Computed values

Calculations on cubic CsPbBr3 [Pm-3m] (+1.5% shear strain between [001] and [110]) with DFT-PBEsol yield an electron effective mass m* of 0.19 m_0.